Ag2GeSTe2 in Cmc21 by HSE06 hybrid DFT -> theoretical band-gap energy 0.76 eV
MgAl2Se2S2 in C2, 1 + 1 superlattice by TPSS -> theoretical band-gap energy 3.08 eV
Sr-Mg-Ag compound SrMg3Ag2 in P6/mmm by LDA (VWN) -> theoretical band-gap energy 0.00 eV
Co-Cu-Au-Ni compound CoCuAuNi2 in Pmn2_1, SL with (m, n) = (2, 2) by r2SCAN meta-GGA -> theoretical band-gap energy 0.00 eV
Ir-Cd compound IrCd4 in Ccce by WC -> theoretical band-gap energy 0.00 eV
tetragonal perovskite barium titanate by HSE06 hybrid DFT -> theoretical band-gap energy 3.34 eV; vs expt.: band gap = 3.15 eV
rubidium potassium niobium oxide RbKNb2O6 in Amm2, SL with (m, n) = (1, 1) by GW (G0W0@r2SCAN) -> theoretical band-gap energy 3.92 eV
Ti2SeS in P-3m1, SL with (m, n) = (4, 4) by N12 -> theoretical band-gap energy 0.00 eV
zirconium niobium carbide ZrNbC in P-3m1, SL with (m, n) = (2, 2) by HSEsol -> theoretical band-gap energy 0.00 eV
Nb-Al-Co compound NbAlCo4 in F-43m, SL with (m, n) = (1, 1) by r2SCAN meta-GGA -> theoretical band-gap energy 0.00 eV
In3Ga3P4As2 in C222, SL with (m, n) = (2, 2) by HSE06 hybrid DFT -> theoretical band-gap energy 1.43 eV
La-Pd-Al compound LaPdAl2 in Cmcm by GGA-PBEsol -> theoretical band-gap energy 0.00 eV
beta-Ti3Au in Pm-3n by HSE12 -> theoretical band-gap energy 0.00 eV; vs expt.: band gap = 0 eV (A15, a metal, no gap)
Sn-Au compound SnAu in P6/mmm, SL with (m, n) = (1, 1) by r2SCAN-L -> theoretical band-gap energy 0.00 eV; vs expt.: SnAu (B8_1, P63/mmc): band gap = 0 eV (a metal, no gap)
Cr-Co-Cu-In compound CrCoCuIn in P4/nmm, SL with (m, n) = (1, 1) by GGA-PBEsol -> theoretical band-gap energy 0.00 eV
Zr2Mn2Co2SnPb in Pmn2_1, SL with (m, n) = (2, 2) by GGA-PBEsol (remark: doubtful: the cells may be in different spin or electronic states, so their differences needn't come from the stated change) -> theoretical band-gap energy 0.00 eV
rock salt yttrium nitride in Fm-3m by evGW@r2SCAN -> theoretical band-gap energy 0.91 eV; vs expt.: band gap = 1.5 eV
Ti-Ni-In compound TiNiIn in P6_3/mmc by r2SCAN meta-GGA -> theoretical band-gap energy 0.00 eV
Al4N2PAs in Amm2 by HSE06 hybrid DFT -> theoretical band-gap energy 0.00 eV
BiSbTe2Se2 in C2/m, SL with (m, n) = (2, 2) by MVS -> theoretical band-gap energy 0.87 eV
SiGeO4 in I-4, SL with (m, n) = (3, 3) by GGA-PBEsol -> theoretical band-gap energy 4.29 eV
Ni-Mn-Bi compound Ni6MnBi in Fm-3m, SL with (m, n) = (1, 1) by HSE06 hybrid DFT -> theoretical band-gap energy 0.00 eV
tungsten boride W2B3 in Cmcm by r2SCAN+SOC -> theoretical band-gap energy 0.00 eV
silicon disulfide, freestanding sheet, bilayer, 0° twist, S over deeper-lying S by r2SCAN+D4 -> theoretical band-gap energy 1.76 eV
scandium aluminum gallium nitride Sc2AlGaN4 in Pm, SL with (m, n) = (1, 1) by TASK -> theoretical band-gap energy 3.96 eV
Sr2Y2O4IBr in P4mm, SL with (m, n) = (2, 2) by r2SCAN meta-GGA -> theoretical band-gap energy 2.90 eV
Mg-Ta-Au compound MgTaAu2 in P4/mmm by HSE06 hybrid DFT -> theoretical band-gap energy 0.00 eV
hafnium titanium zinc nitride HfTiZnN in P2/c, SL with (m, n) = (2, 2) by WC -> theoretical band-gap energy 0.00 eV
Y-Zn-Mg compound Y2ZnMg in P4/mmm by HSE06 hybrid DFT -> theoretical band-gap energy 0.00 eV
anatase titanium dioxide by HSE06 hybrid DFT -> theoretical band-gap energy 3.70 eV; vs expt.: band gap = 3.2 eV (anatase)
rocksaline MgMoN2 by GGA-PBEsol -> theoretical band-gap energy 0.73 eV
Hg2SnGeAs2P2 in P-4, SL with (m, n) = (2, 2) by HSE06 hybrid DFT -> theoretical band-gap energy 0.00 eV